DFT results

crystal; symmetry; case; theory; remark; result
the transition state of the gas-phase ligand exchange Cu(hfac)(cod) + AlH3 → CuH(cod) + AlH2(hfac); -; "singlet path, step 2 of 2; cod: 1,5-cyclooctadiene, hfac: hexafluoroacetylacetonate"; ωB97X-D3(BJ); -; "Al–O separation for the bond created by the reaction 1.80 Å; Mayer bond order of the Al–O bond formed in the reaction 0.73"
the aqueous conversion of [Ge(C6H5O3)(OH)4]⁻ (octahedral, singlet, ligand bound by 1 carbonyl O and 1 phenolic O) to [Ge(C6H5O3)(OH)4]⁻ (trigonal bipyramidal, singlet, ligand bound by 1 phenolic O); -; ligand, in any protonation state: maltolate; LC-ωPBE-D3(BJ)/SMD//B3LYP-D4 with no outer waters; not checked against measurements; standard-state Gibbs free energy change (25 °C) 5.2 kJ/mol
α-cristobalite SiO2(101) with 4.9 single silanols per nm²; -; "reaction O-Hf(NEt2)3* + H → O-Hf(NEt2)2* + HNEt2 (ligand's removal by a hydrogen atom; following O-H* + Hf(NEt2)4 → O-Hf(NEt2)3* + HNEt2; the grafted Hf is bonded to one O and one OH of the surface), 1.63 nm² cell"; RPBE//r2SCAN+rVV10; not checked against measurements; "reaction energy with both reactants and products at infinite separation -1.33 eV; reaction energy ΔE, separated reactants → adsorbed products (before desorption) -0.74 eV; desorption energy of the volatile product -0.59 eV"
CH3OH* → CH3* + OH* on Mo(110) precovered with 8.9 Cl atoms/nm²; -; cell cross-section 1.12 nm^2; optB88-vdW//rev-vdW-DF2; "the same calculation in rev-vdW-DF2 missed its lab check on clean surfaces' barriers; the layer rearranges into a higher form than its reference, and a lower one may exist"; "intrinsic activation energy of the surface step, from the adsorbed reactant 1.60 eV; E_TS − E(separately adsorbed products) 1.84 eV; transition-state energy relative to the gas-phase reactant 1.34 eV"
tetragonal Ti2CN; I41/amd; vanadium diffusion via vacancies, ordered-alloy cell, substitutional defect at Ti as a complex with a Ti monovacancy; PBEsol on r2SCAN geometries; "not checked against measurements; activation energies built on it missed their lab check"; "3D migration barrier 4.45 eV; maximum saddle-point energy of the dopant-moving jumps, with the lowest dopant–vacancy pair as zero 4.45 eV"
wurtzite AlN; P63mc; nearest-neighbor Sc_Al–v_N pair, charge -1, spin 1, about Cs symmetry, nucleus: Al with 4 N at 1.86 to 1.90 Å, 5.3 Å from the atom with the most spin, mean of 2 alike; PBEsol on HSE06 geometries; -; "²⁷Al C_Q 2.17 MHz; Voronoi atomic spin population ρ 0.011 electrons"
alpha-Al2O3; -; Ta_Al, charge 0, spin 1, about C3 symmetry, nucleus: Al with 6 O at 1.81 to 1.99 Å, 3.25 Å from the atom with the most spin, mean of 3 alike; DD-PBE0 on HSE06 geometries; the isotropic part lacks core polarization; "a_iso(²⁷Al) 8.60 MHz; axial part b of the aluminum-27 hyperfine interaction (A∥ = A_iso + 2b) 0.65 MHz"
gas-phase reaction Hf(CH3O)(MeCp)2(CH3) + cyclo[NHSiH2NHSiH2] → Hf(NHSiH2NHSiH2(cyclo[C(CH3)CHCHCHCH]))(CH3O)(MeCp)(CH3); -; "second reactant: a molecular model of a silazane ring of two Si; surface modeled: silicon nitride"; r2SCAN-D4//ωB97X-D3(BJ); "not checked against measurements; the new group bends back onto the metal, which a surface may not allow; a structure keeps a stray imaginary mode"; H(products) − H(reactants) at 298 K 0.3 kJ/mol
SiH2CH3 adsorbate on tetragonal MoSi2(112) (Si termination) precovered with (CH3)3CN at 2.4 nm⁻²; -; cell cross-section 1.65 nm^2; rev-vdW-DF2; "this method missed its lab check on clean surfaces; the clean surface's cell may differ in width"; E_ads − E_ads(clean surface), positive if weaker 0.55 eV
beryllium and titanium co-doped GaN, rocksalt phase, at 4.17% and 4.17% of the cation sites, respectively; -; fully relaxed, single Ga44Be2Ti2N48 SQS; GGA-PBEsol; the same calculation in r2SCAN+rVV10 missed its lab check; energy referenced to the wurtzite polymorph 790.6 meV per formula unit
Ga-Zn-O in the amorphous phase (Ga:Zn at. ratio 5:1); -; Ga atom (bonded to 4 O at 1.81 to 1.86 Å) (the lower in coupling of 2 such), melt-quench model no. 5, without defects; HSE06 on r2SCAN geometries; "such values missed their lab check; a learned potential made the glass"; ⁷¹Ga QCC (C_Q) -11.2 MHz
transport of a substitutional Zn atom with an accompanying vacancy on the Al sublattice along the Σ3 (112)[1-10] symmetric tilt grain boundary of CsCl-prototype IrAl; -; -; GGA-PBEsol; not checked against measurements; "migration activation energy E_a,m parallel to [1-10] 2.22 eV; migration activation energy E_a,m parallel to [11-1] 3.03 eV; lowest-direction migration energy relative to bulk -0.30 eV; migration barrier in the easiest direction minus the bulk's, plus the segregation energy 0.04 eV"
wurtzite-type AlN containing Si at 6.25% of cation sites and charge-balancing cation vacancies at 2.08% of cation sites; -; -2% biaxially strained (0001) film, disorder represented by a single Al44Si3N48 SQS, concerted polarization flip through the flat-layered hexagonal structure; r2SCAN+rVV10; "this method missed its lab check; real films switch at far lower fields"; "intrinsic coercive field from max. dE/dP along the path, forward switching 44.1 MV/cm; intrinsic coercive field from the maximum slope of the switching path, backward 44.2 MV/cm"
Os; P63/mmc; free-standing 1.08 nm thick (0001) film, 5 atomic layers, with 7.7 F atoms/nm² adsorbed in an ordered layer on the top face, 300 K, current along [11-20]; PBEsol on rescaled r2SCAN geometries; not checked against measurements; "Sharvin conductance per width G_Sh/W at a Fermi-level offset of -0.2 eV 15.3 G₀/nm; Sharvin conductance per width G_Sh/W at a Fermi-level offset of -0.1 eV 14.8 G₀/nm; Sharvin conductance per width G_Sh/W at a Fermi-level offset of +0.1 eV 16.7 G₀/nm; Sharvin conductance per width G_Sh/W at a Fermi-level offset of +0.2 eV 17.4 G₀/nm"
perovskite-phase BaZrO3; -; coherently strained (111) film, biaxial ε_∥ = +2%, R-3c symmetry, referred to pseudocubic axes with c ≥ b ≥ a; GGA-PBEsol; "the same calculation in r2SCAN+rVV10 missed its lab check; r2SCAN+rVV10 missed a lab check of how strain shifts anatase's soft mode"; "ratio of the soft-mode dielectric strength to the ionic permittivity along a 0.44; soft-mode share of the b-axis lattice permittivity 0.44"
monoclinic HfO2(-111) hydroxylated to 2.3 bridged and 2.3 terminal OH groups/nm²; -; C atom (bonded to O and Cr, and to O of the surface) of intact adsorbed Cr(CO)6, adsorption density 0.76 nm⁻²; r2SCAN on r2SCAN+rVV10 geometries; "a bond of the surface opens; less sure, as electrons probably drifted into a level that the hole pulls down"; "net Bader charge of the core-ionized carbon atom, core-hole charge included 0.41 e; change in adsorbate Bader electron population from the ground state to the core-hole state (overestimates electron transfer) 0.82"
interstitial O in amorphous In-Ga-Zn-O with an In:Ga:Zn atomic ratio of 2:1:2; -; site hosting a peroxide anion at net defect charge 0, cation–O distances 1.88 Å (Ga) and 2.24 Å (In) for one atom, 2.19 and 2.24 Å (both In) for the other, electron chemical potential at the CBM, ½O2 reference state; HISS; "a learned potential made the glass; not checked against measurements, and a related check on crystals missed; a single hole may be bound too weakly; one site in one model; includes a lasting rearrangement of the glass; a lower form of another sort isn't counted"; E_f (q = -1) 0.10 eV
cleavage of CH2NH2* into CH2NH* and H* on Al/Cu-terminated η2-CuAl(001) (setting with b shortest and a longest); -; -; harmonic transition-state theory on r2SCAN+rVV10//rev-vdW-DF2; the same calculation in rev-vdW-DF2 missed its lab check on barriers; "log10 k_f(200 °C) in s⁻¹ 1.2; log10 k_f(300 °C) in s⁻¹ 3.3; log10 k_f(400 °C) in s⁻¹ 4.8; 300 °C reverse rate constant per site at unit coverages, log10(k/s⁻¹) 5.4"
clean GaN(10-10); -; "C atom (in CH3; bonded to 3 H, and to Ga of the surface) of reacted AlMe2(OiPr) (split into C4H10AlO (on Ga and N) and CH3 (on Ga)), adsorption density 1.01 nm⁻²"; PBEsol ΔSCF on r2SCAN+rVV10 geometries; "its lab check passed, but had no case like this; other products may be lower"; E_B(C 1s) (adsorbate-free surface E_vac = 0, calibrated to one experimental line) 288.39 eV
Si2H6* → SiH3SiH2* + H* on the Si-terminated CoSi2(111) surface with 1.3 iPr-amd/nm² preadsorbed; -; 1.49 nm² cell, iPr-amd: N,N'-diisopropylacetamidinate; harmonic transition-state theory on rev-vdW-DF2; this method missed its lab check on clean surfaces' barriers; "log10 k_f(200 °C) in s⁻¹ 5.5; log10 k_f(300 °C) in s⁻¹ 6.5; log10 k_f(400 °C) in s⁻¹ 7.2; 300 °C reverse rate constant per site at unit coverages, log10(k/s⁻¹) 0.1; base-10 logarithm of the reaction probability per incident gas molecule at 300 °C, if not blocked by the layer -6.0"
cobalt interstitial in amorphous ZrO2; -; averaged over cells with only the lowest-energy site of each counted; r2SCAN+rVV10 on r2SCAN geometries; "not checked against measurements; a learned potential made the glass"; "triple donor level (2+/3+) above E_v 1.03 eV; double donor level (+/2+) above E_v 2.79 eV"
In-Ga-O in the amorphous phase (In:Ga at. ratio 1:2); -; O atom (bonded to 3 Ga at 1.84 to 1.88 Å), melt-quench model no. 4, without defects; HSE06 on r2SCAN geometries; "such values missed their lab check; a learned potential made the glass"; NQCC C_Q for ¹⁷O 5.91 MHz
Zn on the Cu site at the (112)[1-10] symmetric tilt grain boundary in θ-CuAl2; -; substituted for Cu where the boundary is most open, one solute atom per 0.83 nm² of grain boundary; r²SCAN; not checked against measurements; solute segregation energy, referenced to a substitutional site in bulk CuAl2 (negative values favour segregation) -0.12 eV
In-Zn-O in the amorphous phase (In:Zn at. ratio 1:1); -; "O atom (bonded to 2 In and 2 Zn; 2.92 Å from the defect) at an O vacancy (charge 0; the missing O was bonded to 3 In and 1 Zn; nearest metals Zn at 1.6 Å, In at 2.0 Å, In at 2.0 Å, In at 2.9 Å and In at 3.1 Å)"; r²SCAN; "not checked against measurements; a learned potential made the glass; with the core hole its sign may differ"; "O 1s binding energy shift in the initial-state approximation, relative to the O mean in the pristine film -0.13 eV; initial-state ΔBE(O 1s) vs. the same atom without the defect 0.20 eV"